First-principles data

## orthorhombic TaIrO4 (tantalum iridium oxide) (Cmmm)
revPBE results
density of states within about 0.2 eV of the Fermi level: 0.251 states/eV per atom
shear modulus (Hill average): 70.35 GPa
Young's modulus (Hill average): 192.5 GPa
Poisson's ratio (Hill average): 0.368
longitudinal speed of sound in a polycrystal: 5.695 km/s
transverse speed of sound in a polycrystal: 2.602 km/s

## orthorhombic BaCu2SnSe4 (barium copper tin selenide) (Ama2), biaxially strained by -2% in the (001) plane
PBE results
mean electron mass: 0.12 m_e